Calculated properties

Formula; System; Functional; Remark; Result
bare Ru(0001); "reaction [C2H3O2]* + CoCp2 → C5H5* + [C2H3O2]Co(C5H5)* (CoCp2 = bis(cyclopentadienyl)cobalt) at a full inhibitor layer of acetic acid (bound by AcOH → C2H3O2* + ½ H2; 7.6 per nm²), 1.57 nm² cell"; r2SCAN+rVV10; "not checked against measurements; from a constrained structure, not a true saddle"; "apparent barrier (transition state vs. separated reactants) 4.41 eV; activation barrier from the adsorbed state 4.78 eV"
W(110) (clean surface); "reaction Al(iBu)3 → Al(iBu)2* + iBu* (Al(iBu)3 = triisobutylaluminium) at a full inhibitor layer of (dimethylamino)trimethylsilane (bound by SiMe3(NMe2) → SiC5H14N* + ½ H2; 2.0 per nm²), less one molecule per cell,, lateral cell area: 1.48 nm²"; optB88-vdW//r2SCAN+rVV10; "not checked against measurements; from a constrained structure, not a true saddle"; "apparent barrier (transition state vs. separated reactants) -1.80 eV; TS energy on the inhibited surface relative to that on the uninhibited surface, each at its best site 0.75 eV"
Cu(111) (clean surface); "reaction [C7H8N]* + HfCl4 → Cl* + [C7H8N]HfCl3 at a full inhibitor layer of p-toluidine (bound by toluidine → C7H8N* + ½ H2; 4.0 per nm²), lateral cell area: 1.48 nm²"; optB88-vdW//r2SCAN+rVV10; "not checked against measurements; the top may be a constrained point on the way into the layer"; apparent barrier (transition state vs. separated reactants) 0.02 eV
amorphous HfO2 with 6.7 OH per nm²; "reaction [C6H5N]H* + ZnEt2 → [C6H5N]ZnEt* + C2H6 (ZnEt2 = diethylzinc) at a full inhibitor layer of aniline (bound by aniline + OH* → C6H6N* + H2O; 4.2 per nm²), 1.19 nm² cell"; HSE06-D3(BJ)//r2SCAN+rVV10; "not checked against measurements; one patch of a glass that a learned potential made"; "apparent barrier (transition state vs. separated reactants) 1.23 eV; activation barrier from the adsorbed state 1.85 eV; ΔE_rxn (separated reactants → adsorbed products) -0.30 eV; reaction energy from the separated reactants to the separated products -0.35 eV"
a-SiO2 with a surface OH coverage of 4.1 per nm²; "reaction [C6H6O3P]* + Ru(tmm)(CO)3 → [C6H6O3P]Ru(tmm)(CO)2* + CO (Ru(tmm)(CO)3 = tricarbonyl(trimethylenemethane)ruthenium) at a full inhibitor layer of phenylphosphonic acid (bound by PhPO3H2 + OH* → PC6H6O3* + H2O; 3.4 per nm²), lateral cell area: 1.45 nm²"; optB88-vdW//r2SCAN+rVV10; "not checked against measurements; an unconfirmed saddle; one patch of a glass that a learned potential made; the slab has a lower form"; "apparent barrier (transition state vs. separated reactants) 1.02 eV; activation barrier from the adsorbed state 1.76 eV"
bare TiN(100) surface; "reaction Mo(PhEt)2 → C16H19Mo* + H* (by C-H scission, on the surface's metal atoms; Mo(PhEt)2 = bis(ethylbenzene)molybdenum) at a full inhibitor layer of butanal (bound by butanal → C4H7O* + ½ H2; 5.6 per nm²), less one molecule per cell,, lateral cell area: 1.78 nm²"; r2SCAN+rVV10; "not checked against measurements; from a constrained structure, not a true saddle"; apparent barrier (transition state vs. separated reactants) 1.58 eV